DFT results

## Ag2SiSeTe2 in Cmc21, -1.6% biaxial strain in the (100) plane
GGA-PBEsol results
m$_{e}$*: 0.08 m₀

## Ta4Cr3 in I4/mmm
PET-OMat-S (machine-learned potential) results
V/N: 15.3 A^3/atom

## Sr$_{4}$AuZn$_{3}$ in Pmm2, No. 25, -2% biaxial strain in the (001) plane
AM05 results
average DOS within approximately ±0.2 eV of the Fermi level: 0.754 states/eV per atom

## Ir$_{3}$CuAl$_{4}$ in I4/mmm, No. 139, I4/mmm order with 42% unlike pairs
r²SCAN results
crystal density: 11.64 g/cm3
mean distance to the closest neighbouring atom: 2.576 Å
cell parameter a: 4.215 Å
c-axis lattice parameter: 24.02 Å